Si2CGe [R3m], -0.5% uniaxial strain along [0001]; GFN1-xTB (tight binding); density of states within about 0.2 eV of the Fermi level 0.115 states/eV per atom; energy relative to the unstrained cell 0.226 meV/atom; uniaxial stress, positive in tension -1.087 GPa
YCo5 [P6/mmm], -1.5% biaxial strain in the (0001) plane, other dimensions held; vdW-DF-C09; density of states within about 0.2 eV of the Fermi level 1.678 states/eV per atom; spin polarisation near the Fermi level -61.76 %; largest spin moment on one atom 1.322 μB; vs experimental value: unstrained YCo5 (CaCu5 type, P6/mmm): ordered moment = 1.74 μB (for Co, neutron diffraction)